First-principles data

[PBEsol] trigonal MoWAl2N4 (P3m1), uniaxially strained by +0.75% along [0001]: density of states N(E) averaged over approximately EF ± 0.4 eV = 0.578 states/eV per atom, energy relative to the unstrained structure = 0.816 meV/atom, uniaxial stress σ (positive in tension) = 3.435 GPa
[PBE] orthorhombic Mo2RuCuAl8 (Pmm2), biaxially strained by -2% in the (001) plane: density of states N(E) averaged over approximately EF ± 0.4 eV = 0.464 states/eV per atom